First-principles data

DFT-PBE gives the (11-20) surface plane of PtCoOSe in R3m, #160 (7.7 Å thick film) an electron work function of 4.67 eV.

DFT-PBEsol predicts that the (11-20) surface of Al3InAsSb3 in R3m (8.7 Å film) has an average distance from each atom to its closest neighbor of 2.572 Å, a separation of the film's two opposite outermost atomic planes of 7.701 Å and a minimum distance between any two atoms of 2.434 Å.